Simulation summary

zinc-blende GaAs, (001) in-plane biaxial strain of -3%, no out-of-plane cell relaxation
functional: PBE
effective mass of electrons: 0.03 m₀
experiment: unstrained GaAs (F-43m): electron mass = 0.068 m_e (Γ valley)